Simulation summary

formula  theory  remark  result
HfSe2 on HfS2  r2SCAN+rVV10 with HSE06 band edges  -  conduction band lineup (HfSe2 measured from HfS2) 0.122 eV
bilayer with ZnPS3 on top of PtSeS  r2SCAN+rVV10 with HSE06 band edges  -  conduction band lineup (ZnPS3 measured from PtSeS) 1.24 eV
bilayer with WSeTe on top of MoTeSe  r2SCAN+rVV10 with HSE06 band edges  -  conduction band lineup (WSeTe measured from MoTeSe) 0.914 eV
bilayer with WSeTe on top of HfSeS  r2SCAN+rVV10 with HSE06 band edges  unreliable, as it has next to no gap  conduction band lineup (WSeTe measured from HfSeS) 1.43 eV
bilayer with YOI on top of MoSi2N4  r2SCAN+rVV10 with HSE06 band edges  -  conduction band lineup (YOI measured from MoSi2N4) 1.15 eV
bilayer with GaTe on top of GeH  r2SCAN+rVV10 with HSE06 band edges  -  conduction band lineup (GaTe measured from GeH) -0.367 eV
bilayer with HfS3 on top of SnSe2  r2SCAN+rVV10 with HSE06 band edges  -  conduction band lineup (HfS3 measured from SnSe2) 0.382 eV
bilayer with GeSe on top of HfNI  r2SCAN+rVV10 with HSE06 band edges  -  conduction band lineup (GeSe measured from HfNI) 0.724 eV